compound & case & functional & remark & ruthenium 3d5/2 electron binding energy below the Fermi level after calibration against a single experimental peak [eV] & Ru 3d5/2 core-level shift with respect to the substrate line [eV] \\
\hline
Ru(0001) surface with a monolayer of hydrogen adsorbed at fcc hollow sites & Ru atom (bonded to 4 O) of intact adsorbed RuO4, coverage 0.99 × 10¹⁴ cm⁻² & RPBE ΔSCF on r2SCAN+rVV10 geometries & its lab check passed, but had no case like this; at best metastable, as a reacted form is lower; less sure for a transition metal in a compound & 283.19 & 3.20 \\